First-principles data

1. Y2MgCu3 (P-3m1): r2SCAN R at λ = 450 nm 33 %, R at λ = 550 nm 50 %, R at λ = 633 nm 57 %, R at λ = 650 nm 57 %
2. IrSbAs (P21/c): r2SCAN hole effective mass at 2° from the normal to the bc plane 0.15 m₀, m_h* (∥ b) 0.69 m₀, valence-band hole effective mass at an angle of 2° to c 0.80 m₀
3. VCoRhGe (I-4m2): r2SCAN μ_0M 0.23 T, Fermi-level spin polarization 39 %
4. CaYPt (Pnma): r2SCAN ρλ product along the least favorable axis 33.8 ×10⁻¹⁶ Ω m²
5. Na2Sn3I8 (C2/m), 119Sn Mössbauer spectrum: r²SCAN+rVV10 average isomer shift relative to CaSnO3 or SnO2 4.05 mm/s
6. PdAu4Zn5 (P4/mmm): r2SCAN absorption cross section per particle volume (C_abs/V) for a small sphere immersed in water, 400 to 700 nm 22 μm²/μm³, absorption cross section per particle volume (C_abs/V) for a small sphere immersed in water, 700 to 1350 nm 0.95 μm²/μm³
7. Rb2SiTe3 (C2/m): r²SCAN with spin–orbit coupling spin splitting ΔE_VB 0.00 meV, k-linear spin-splitting coefficient of the valence band 0.00 eV Å, CB spin splitting 0.00 meV, conduction band spin splitting parameter α_c 0.00 eV Å
8. LiVTe3O12 (P2): HSE06 calculated E_gap 3.19 eV
9. Y6SnBi2Te3 (C2/m): r²SCAN+rVV10 formation enthalpy -1.36 eV atom⁻¹
10. MgRhPt6 (P4/mmm): r2SCAN modulus of rigidity 86.6 GPa, Young's modulus E 231 GPa, transverse contraction ratio 0.33, ρ 17.8 g cm⁻³, bulk modulus −V(∂P/∂V) 230 GPa, universal elastic anisotropy index 0.30
11. Ba3GaAlSn2 (Imm2): r2SCAN mean atomic volume 35.6 Å^3/atom
12. Y12Fe6Bi (Im-3): r2SCAN bulk modulus B_0 53 GPa